PW91 run on ordered Ge0.3Si0.7 (Cm, #8), Ga_Si (site 6 of 7), site fraction 1/21 (remark: doubtful: it includes the strain energy of another functional's geometry) finished: substitution energy E_sub = 0.38 eV
PBE+D3(BJ) run on ordered Al0.5In0.5N (P3m1, #156), S_N (site 2 of 6), site fraction 1/24 (remark: doubtful) finished: substitution energy E_sub = 2.08 eV
PET-OMat-S+D3(BJ) (machine-learned potential) run on Li3Cl2Br (P3m1, #156), Te_Br (site 2 of 2), site fraction 1/8 finished: substitution energy E_sub = 3.55 eV
PBE run on Sr3Ca2O5 (C2/m), Sc substituting for Sr (site 2 of 2), 1 in 9 (remark: doubtful: it includes the strain energy of another functional's geometry) finished: substitution energy E_sub = 0.24 eV
optB88-vdW run on GeSi11 (P3m1, #156), Sb_Ge, site fraction 1/4 (remark: doubtful: it includes the strain energy of another functional's geometry) finished: substitution energy E_sub = 1.16 eV
PBEsol run on MgCdZnO3 (Cm, #8), Fe_Zn, site fraction 1/6 finished: substitution energy E_sub = 1.05 eV
SevenNet-l3i5 (machine-learned potential) run on β-lithium phosphate, S_O (site 2 of 3), site fraction 1/16 finished: substitution energy E_sub = 3.76 eV
PBE run on Tl3VS4 (I-43m), Se substituting for S, 1 in 16 (remark: doubtful: it includes the strain energy of another functional's geometry) finished: substitution energy E_sub = 0.29 eV
r²SCAN+D3(BJ) run on ordered W0.5Mo0.5S2 (P-6m2, #187), Sc_W, site fraction 1/4 finished: substitution energy E_sub = 0.13 eV
PBEsol run on ordered In0.5Ga0.5P (Cm, #8), Se_P (site 2 of 6), site fraction 1/18 finished: substitution energy E_sub = 0.56 eV
r²SCAN+rVV10 run on C15 ZrZn2 (Fd-3m), In substituting for Zn, 1 in 16 finished: substitution energy E_sub = 0.04 eV
PBE+D3 run on ZnGeN2 (R3m), S substituting for N (next to 3 Ge and 1 Zn), 1 in 14 (remark: doubtful: it includes the strain energy of another functional's geometry) finished: substitution energy E_sub = 0.94 eV
r²SCAN run on ScHf5 (P-62m, #189), Nb_Sc, site fraction 1/6 (remark: doubtful: it includes the strain energy of another functional's geometry) finished: substitution energy E_sub = 0.56 eV
LDA run on GaAl5N6 (Cm, #8), Ge_Al (site 2 of 5), site fraction 1/10 (remark: doubtful: it includes the strain energy of another functional's geometry) finished: substitution energy E_sub = 4.89 eV
MACE-MPA-0 (machine-learned potential) run on ordered Ga1.5Al0.5O3 (Cm, #8), N_O (site 2 of 6), site fraction 1/18 finished: substitution energy E_sub = 4.42 eV
PET-OMat-S (machine-learned potential) run on CdSnSi2O7 (C2, #5), In_Si, site fraction 1/6 finished: substitution energy E_sub = 6.37 eV
PBE run on In2AlP3 (P3m1), Te substituting for P (next to 4 In), 1 in 12 (remark: doubtful) finished: substitution energy E_sub = 1.00 eV
PBE run on CaPd5 (P6/mmm), Sr substituting for Ca, under +1.6% of biaxial strain in the (0001) plane, 1 in 6 (remark: doubtful: it includes the strain energy of another functional's geometry) finished: substitution energy E_sub = 0.07 eV
PBE+D3(BJ) run on HfZrSnSe6 (P3m1), Te substituting for Se (site 6 of 6), 1 in 24 finished: substitution energy E_sub = 0.82 eV
PBEsol run on rutile ruthenium dioxide, Cl_O, site fraction 1/16 finished: substitution energy E_sub = 2.47 eV
r²SCAN run on Ta5NbN3 (Cm), P substituting for N (site 2 of 2), 1 in 9 finished: substitution energy E_sub = 3.67 eV
MACE-MPA-0+D3(BJ) (machine-learned potential) run on SnSi5C6 (P3m1, #156), P_C (site 2 of 6), site fraction 1/24 finished: substitution energy E_sub = 1.66 eV
r²SCAN run on InGaAl2P4 (P-42m, #111), Pb_In, site fraction 1/4 (remark: doubtful: it includes the strain energy of another functional's geometry) finished: substitution energy E_sub = 1.99 eV
rSCAN run on Si6CGe5 (Pmm2), B substituting for Si (site 2 of 4), 1 in 12 (remark: doubtful: it includes the strain energy of another functional's geometry) finished: substitution energy E_sub = 1.73 eV